First-principles data

formula & symmetry & system & functional & remark & hole effective mass (harmonic mean over directions) [m_e] \\
\hline
LiLa2FeO6 & R-3 & -1% biaxial strain in the (11-20) plane & r²SCAN+rVV10 & not the ground state; doubtful & 1.347 \\
Hf$_{3}$ZrO$_{8}$ & No. 121 & - & r2SCAN & doubtful & 1.278 \\